Calculated properties

Crystal; Space group; Theory; Result
Sr2V3O9; P21/c; r²SCAN+U; bulk modulus 90 GPa
Ni5P4; P63mc; r2SCAN meta-GGA; resistivity times mean free path along worst axis 31.8 ×10⁻¹⁶ Ω m²
CrCoNi2; I-4m2; r2SCAN meta-GGA; "nearest neighbours (Co–Ni) 2.48 Å; nearest neighbours (Cr–Ni) 2.48 Å"
TiRhPt4; C2/m; r2SCAN meta-GGA; "interband ε2 (3 eV) 20; interband ε2 (5 eV) 6.3"
ZnSnGe2O6; C2/c; r2SCAN meta-GGA; "field gradient Vzz (Ge) -6.38 ×10²¹ V/m²; field gradient's asymmetry (Ge) 0.77; quadrupole coupling size (Ge) 30.3 MHz; highest NQR line (Ge) 4.79 MHz"
Ca2RuPdN; P4/mmm; r2SCAN meta-GGA; resistivity times mean free path along worst axis 15.4 ×10⁻¹⁶ Ω m²
ErYCBr2; P3m1; r²SCAN+rVV10 shifted to the HSE06 gap; "refractive index at long wavelengths 2.59; electronic permittivity 6.72; refractive index at 589 nm 2.55; birefringence at long wavelengths 0.288; birefringence at 589 nm 0.060; onset of direct absorption at 1 per μm 1.65 eV"
Sr3Ag2Zn4; C2/m; r2SCAN meta-GGA; "mean Bader basin volume (Sr) 20.9 Å³; mean Bader basin volume (Ag) 31.5 Å³; mean Bader basin volume (Zn) 26.4 Å³"
C8H12Br4CuN6; P21/c; HSE06 hybrid DFT; sizes of the largest moments within atomic spheres (Cu) 0.58 μB
RbNaAg2Cl4; I222; r²SCAN+rVV10; "electron density of states mass 0.59 m_e; effective density of conduction states at 300 K 1.2e+19 per cm³; distance to the next conduction band 1.92 eV; hole mass 0.82 m_e; hole density of states mass 0.88 m_e; effective density of valence states at 300 K 2.1e+19 per cm³"
Ba2Pt4InBi3; P-4m2; r²SCAN+rVV10; "interband ε2 (0.5 eV) 56; interband ε2 (0.75 eV) 39; interband ε2 (1 eV) 25; interband ε2 (1.25 eV) 21; interband ε2 (1.5 eV) 18; interband ε2 (2 eV) 15"
KMnH2BP2O9; P21/c; r²SCAN+U; "electron density of states mass 0.55 m_e; effective density of conduction states at 300 K 1e+19 per cm³; distance to the next conduction band of its spin 0.48 eV; hole density of states mass 18 m_e; effective density of valence states at 300 K 2e+21 per cm³; distance to the next valence band of its spin 0.00 eV"
K2NiCl4; I4/mmm; HSE06 hybrid DFT; sizes of the largest moments within atomic spheres (Ni) 1.66 μB
PdAu2Bi; P4/mmm; r2SCAN meta-GGA; "electrons per atom (filled shells, Pd 4d) 9.4; band centre from the Fermi level (filled shells, Pd 4d) -2.18 eV; electrons per atom (filled shells, Au 5d) 9.7; band centre from the Fermi level (filled shells, Au 5d) -4.39 eV; electrons per atom (filled shells, Bi 6s) 1.9; band centre from the Fermi level (filled shells, Bi 6s) -11.00 eV"
Sm9Sb5O5; P4/n; r2SCAN meta-GGA; "states at the Fermi level per eV per atom of its element (Sm 5d) 0.43; states at the Fermi level per eV per atom of its element (Sb 5s) 0.004; states at the Fermi level per eV per atom of its element (Sb 5p) 0.071; states at the Fermi level per eV per atom of its element (O 2p) 0.027"
K2GeF8; C2/m; r²SCAN shifted to the HSE06 gap; "refractive index at long wavelengths 1.39; electronic permittivity 1.92; refractive index at 589 nm 1.39; birefringence at long wavelengths 0.116; birefringence at 589 nm 0.126; Abbe number 73"